Task: estimate the harmonic transition-state theory on RPBE//rev-vdW-DF2 result for splitting of chemisorbed CO2 into adsorbed CO and an oxygen adatom on Si-terminated Mo5Si3(110) (remark: the reactant is unbound in this method, so this means little).
Answer: log10(kf/s⁻¹) at 200 °C 9.4, log10(kf/s⁻¹) at 300 °C 10.2 and log10(kf/s⁻¹) at 400 °C 10.7

Q: What does r²SCAN+rVV10 give for zinc-blende-type ZnO alloyed with Be at a cation fraction of 41.7% (stress-free, one quasi-random Zn28Be20O48 cell)?
A: The cell volume divided by the number of cation sites is 18.79 Å^3.

Q: What does r²SCAN+rVV10 give for a freestanding (011)-oriented Hf0.5Zr0.5O2 thin film 8 cation layers thick, cut from the ferroelectric orthorhombic Pca2_1 phase (polar axis c, Hf and Zr in alternate planes, with 1 × (3 O replaced by 2 N) on each face per 37 Å² cell) (remark: not checked against measurements)?
A: The cation interlayer distance d_7,8, counted from the positive polar face is 1.633 angstrom.

Task: estimate the GGA-PBEsol result for wurtzite AlN co-doped with Zn (16.7% of cation sites) and Hf (16.7% of cation sites) ((0001) film at +2% biaxial strain, one quasi-random Al32Zn8Hf8N48 cell) (remark: not checked against measurements).
Answer: longitudinal bulk acoustic wave velocity along the c axis, open circuit 7.04 km/s

Task: estimate the r²SCAN-D4//PBE0-D3(BJ) result for the gas-phase reaction Zn(OMe)2 + NH3 → Zn(NH2)(OMe) + MeOH (remark: not checked against measurements).
Answer: ΔH_298K for the reaction 12.8 kJ mol⁻¹

Task: estimate the ωB97X-D3(BJ) result for gaseous WCl3(OH) (name: trichloro(hydroxo)tungsten).
Answer: center-to-ligand d_min(W–Cl) 2.259 angstrom, longest center-to-ligand W–Cl distance 2.266 angstrom, W–O separation 1.872 angstrom, Cl-W-Cl bond angle (min.) 104 deg, largest Cl–W–Cl bond angle 115 deg and min ∠Cl-W-O 104 deg

Task: estimate the LAK on r²SCAN geometries result for an In atom (bonded to 5 O; to 6 O without the defect; 2.35 Å from the defect) at an O vacancy holding one H (charge +1; as H on metal; the missing O was bonded to 3 In and 1 Zn; nearest metals Zn at 1.9 Å, In at 2.1 Å, In at 2.2 Å, In at 2.4 Å and In at 3.6 Å) in amorphous indium gallium zinc oxide with an atomic ratio of In:Ga:Zn = 4:1:1 (remark: such values missed their lab check, which had only other elements; a learned potential made the glass; the sign means little, as η is near 1).
Answer: ¹¹⁵In quadrupolar coupling constant C_Q -184 MHz

Q: What does rev-vdW-DF2 give for cyclo-[CH2CH2CH2CHCH] on Si-terminated Mo3Si(110) (remark: this method missed its lab check)?
A: The adsorption energy (negative values indicate binding) is -0.87 eV and the ΔEf [CH4(g)/H2(g) reference] is 3.94 eV.

Task: estimate the PBE0-D3(BJ)/SMD//B3LYP-D4 result for the aqueous cleavage of the B-O bond of B(OH)2-OSi(OH)3 (a cluster model of borosilicate glass) by HF with acetic acid (3 further explicit waters, etchant at 1 mol/L, its parts already together, associative path) (remark: this method missed its lab check).
Answer: free energy of the pre-reaction complex with respect to the isolated reactants at 25 °C 8.8 kJ mol⁻¹, Gibbs free energy of the first transition state (B-F bond formation) relative to the separated reactants at 25 °C 40.6 kJ mol⁻¹, ΔG(INT1, adduct) at 25 °C relative to separated reactants 19.9 kJ mol⁻¹, Gibbs free energy of the second intermediate (adduct) relative to the separated reactants at 25 °C 5.1 kJ mol⁻¹, Gibbs free energy of TS3 (2 H transfers) relative to the separated reactants at 25 °C 18.2 kJ mol⁻¹ and Gibbs energy ΔG at 25 °C of the third intermediate (an adduct) referenced to infinitely separated reactants 24.5 kJ mol⁻¹

Task: estimate the ωB97M-V/C-PCM//B3LYP-D4 result for the Ta–O bond-breaking reaction of the Ta2O5 model cluster TaO(OH)2-OTaO(OH)2 with HO2⁻ (O–O bond retained) in water (3 further explicit waters, etchant at 1 mol/L, a path on which the metal first binds the new group) (remark: this method missed its lab check; rough, as its top isn't a saddle; the metal has fewer neighbors than in many solids, so may react far more easily than its film; the metal may hold too few waters; ωB97M-V's barriers on metals are below measured ones; forms with a further bridge, which can be much lower, were left out).
Answer: Gibbs energy of activation at 25 °C taken as the largest increase from the reactants or any preceding minimum on or off the reaction path 70.5 kJ mol⁻¹ and log10 of the per-bond transition state theory rate in s⁻¹ at 25 °C in 1 M etchant 0.4

Q: What does rev-vdW-DF2 give for the CH3CH2OH + O → CH3CH2O + OH reaction with all species adsorbed on Ru(0001) (remark: this method missed its lab check)?
A: The activation energy relative to the separately adsorbed reactants is 0.45 eV.

Q: What does transition-state theory on r²SCAN+rVV10 give for the reaction MoF6 → MoF5* + F* on bare cobalt(0001) (0.84 nm² cell, gas at 10 Pa) (remark: this method missed its lab check on sticking probabilities; other bonds change too)?
A: The lg(k_rev/s⁻¹), T = 250 °C is 5.2.